First-principles data

compound, symmetry, system, theory, remark, cleavage energy Ecl [J m⁻²]
zirconium(IV) molybdate, P-3m1, "two-dimensional structure, 3L", PET-MAD-S 1.6+D3(BJ) (machine-learned potential), -, 0.50
Sn3V2O8, C2, "two-dimensional structure, layer count 1", rev-vdW-DF2, -, 0.32
diantimony tritelluride, R-3m, "two-dimensional structure, layer count 1", SevenNet-0+D3(BJ) (machine-learned potential), -, 0.43
indium(II) selenide, R3m, "two-dimensional structure, layer count 1", PET-OMat-S+D3(BJ) (machine-learned potential), -, 0.31
MoSTe, R3m, "sheet, 2 layers", PBE+D3(BJ), -, 0.79
hafnium(IV) telluride, P-3m1, "two-dimensional structure, 3L", PBE+D3(BJ), -, 0.54
tetradymite Bi2Te2S, -, "two-dimensional structure, 2L", r2SCAN+D3(BJ), -, 0.31
Mg4H2O5, P-3m1, "sheet, 1 layer", SevenNet-0+D3(BJ) (machine-learned potential), -, 0.58
Fe2AsCl, P4mm, "sheet, 1 layer", PBE+D3(BJ), -, 0.39
BiSb3Se3Te3, Pm, "sheet, 3 layers", r2SCAN+D3(BJ), doubtful: it includes the strain energy of another functional's geometry, 0.32
boron nitride, P-6m2, "two-dimensional structure, 3L", DFT (LDA), -, 0.16
tin(II) oxide, Pmn2_1, "two-dimensional structure, 3L", PBE+D3(BJ), -, 0.41